* RuTa2ZrBa4O12 [No. 166]: HSE06 (remark: doubtful: it includes the strain energy of another functional's geometry) mixing enthalpy with respect to R-3m Ba4ZrRu3O12 and R-3m Ba4ZrTa3O12 -180.1 meV per atom